monoclinic HfO2 (P21/c), Ba on Hf's site next to F on O's site, charge 0, spin 1/2, on the O site with 3 Hf at a mean 2.08 Å, about C1 symmetry; PBEsol on HSE06 geometries (remark: this charge is never the stable one); net spin on all the Ba atoms 0.03 electrons; net spin on all the F atoms 0.00 electrons; net spin on all the Hf atoms -0.01 electrons; net spin on all the O atoms 0.99 electrons